Simulation summary

compound & symmetry & case & theory & result \\
\hline
Cs$_2$RbKCd$_4$P$_4$ & #12 & (010) biaxial strain, ε$_∥$ = +2%, ε$_⊥$ = 0 & HSE06 & calculated band gap 0.84 eV \\
Zn2Ni12CuAg & Cmmm & -0.75% biaxial strain in the (001) plane & PET-OMat-S (machine-learned potential) & volume 11.4 Å³/atom \\